DFT results

Q: What does r2SCAN+rVV10 give for the etch step (*Si)3Si• + FNO(g) → (*Si)3SiF + NO(g) (the dangling bond taking F from FNO) on Si(111), with one F on each top Si atom (1.15 nm² cell)?
A: The ΔE_ZPE for the reaction, from isolated reactants to isolated products is 0.00 eV.

Q: What does r2SCAN+rVV10 give for the reaction SiHCl2* → SiHCl* + Cl* (decomposition of an adsorbed fragment; the group's Cl moves to a surface Ge atom that is three or more bonds from its site, and its Si atom bonds to a surface Ge atom that is two bonds from its site) at the two atoms of one dimer (Ge-SiHCl2 and Ge-H) on Ge monolayer on Si(001)-(2×1), bare except at the reaction site (cell cross-section 2.36 nm² parallel to the surface) (remark: a state with two lone dangling bonds may have a lower, spin-polarized form)?
A: The change in the calculated reaction energy on including ZPE is 0.00 eV.